Simulation summary

Task: estimate the r2SCAN result for one Au interstitial in FSG (SiOF) with 7% F (charge state +1, ground-state site in each structural model, averaged over models) (remark: this method missed its lab check; the glass is a bond-switching model).
Answer: nearest-neighbor distance of Au 2.06 Å

Q: What does r2SCAN give for Au on Si's site at the perfect 60° dislocation in Si (Fd-3m) (Burgers vector 1/2⟨110⟩, line along ⟨110⟩, glide plane (111), core structure: glide set, with a 5/7 ring and its core atoms paired along the line, one defect per 15.4 Å of line)?
A: The shortest interatomic distance from Au in the bulk crystal (charge state 0) is 2.42 Å, the net charge on the gold atom from Löwdin population analysis, for the bulk defect with total charge 0 is 0.69 e, the Hirshfeld magnetic moment of Au in the bulk in charge state 0 is 0.56 μB and the relaxation volume in the bulk, charge state 0 is 3.2 Å³.